First-principles data

Q: What does r²SCAN give for the (120) surface of Co5Si (Pmmn)?
A: The surface formation energy is 2.21 J/m².

Q: What does r²SCAN+rVV10 give for Ba4Sb2Te (111) (Pbam)?
A: The surface formation energy is 0.47 J/m².

Task: estimate the r²SCAN result for the (001) surface of Ni13Pd4Zn2In5N4 (P4/mmm) (no spin).
Answer: surface formation energy 1.31 J/m²

Task: estimate the r²SCAN result for the (011) surface of NdNb3O9 (Pna21).
Answer: surface formation energy 1.15 J/m²

Task: estimate the r²SCAN result for the (010) surface of Sr4SnSe2S3 (Imm2).
Answer: surface formation energy 0.34 J/m²

Task: estimate the r²SCAN result for CsCuZrSe3 (130) (Cmcm).
Answer: surface formation energy 0.32 J/m²

Task: estimate the r²SCAN+rVV10 result for Ag3VTe4 (211) (P-43m) (remark: may be polar).
Answer: surface formation energy 0.50 J/m²

Task: estimate the r²SCAN result for the (10-11) surface of Nb3ReOs (R-3m).
Answer: surface formation energy 3.14 J/m²